DFT results

elpasolite K$_2$LiScF$_6$ (Fm$\bar{3}$m, No. 225) by LDA => R(58.4 nm) from TDDFT 3.9 %, R(30.4 nm) from TDDFT 2.29 %, absorption length at 58.4 nm (TDDFT) 12.1 nm, absorption length at 30.4 nm (TDDFT) 9.6 nm